Calculated properties

## rutile-structured TiO$_{2}$ with Y-for-Ti and F-for-O substitutions (2 and 2, respectively, per 8-f.u. supercell), most stable of the configurations tested, unstressed P1 structure, axes as in ideal rutile with a ≤ b
PBEsol results
remark: not checked against measurements; the rutile cell is partly reconstructed; undoped rutile TiO2 comes out much too soft; includes local shifts around the defects
mean polar displacement Δ_Ti along a: 0.033 Å
average polar displacement of Ti along b: 0.008 Å
average polar displacement of Ti along c: 0.011 Å
P$_{ion}$ (formal charges): 6.5 μC cm⁻²

## perovskite CaTiO3, (001) film at -1% biaxial strain, space group Pm, pseudocubic axes a ≤ b
PBEsol results
remark: not checked against measurements; functionals disagree on whether it's polar
mean polar displacement Δ_Ti along a: 0.003 Å
average polar displacement of Ti along b: 0.000 Å
average polar displacement of Ti along c: 0.063 Å